Calculated properties

crystal, space group, functional, theoretical band-gap energy [eV], lab value
KNaMgTiO4, #82, DFT (PBEsol), 4.13, -
TcIr7, #225, DFT (r2SCAN), 0.00, -
BaBr2Cl, #12, r2SCAN+rVV10, 2.30, -
Sr4Re7O28Cl, #1, DFT (r2SCAN), 2.69, -
ordered Sn0.5Ge0.5Te, #160, hybrid DFT (HSE06), 0.57, -
ThAu2As2, #164, DFT (r2SCAN), 0.00, -
RbNaMg2F6, #99, PBE0, 9.57, -
CaGeAs, #63, DFT (r2SCAN), 0.00, -
La3O4Cl, P4/mmm, hybrid DFT (HSE06), 3.92, -
PbGaI5, #85, hybrid DFT (HSE06), 2.47, -
Na2PdH4, #139, DD-r2SCANH with spin-orbit coupling, 4.70, -
K2NiF4-type Ba2SnO4, -, hybrid DFT (HSE06), 4.37, -
SnP2N4, #8, r2SCAN+rVV10, 3.03, -
SrAl2Si2, #164, DFT (r2SCAN), 0.00, -
MgPdPb, #216, DFT (r2SCAN), 0.00, -
BaHgO2, #187, hybrid DFT (HSE06), 3.85, -
Cs2Ca2W3O12, #198, hybrid DFT (HSE06), 6.25, -
ZrVP, #139, DFT (r2SCAN), 0.00, -
YbYSn4, #38, DFT (r2SCAN), 0.00, -
Na6TiSi2O9, Cmc21, hybrid DFT (HSE06), 5.69, -
ThZn4, #139, r2SCAN+rVV10, 0.00, -
W2O3Br4, #12, DFT (r2SCAN), 0.00, -
PbS, #141, hybrid DFT (HSE06), 1.70, "PbS (phase not stated): band gap = 0.4 eV (298 K, depends on assumed effective masses, p-n junction measurements)"
CsZnCl3, #160, hybrid DFT (HSE06), 4.89, -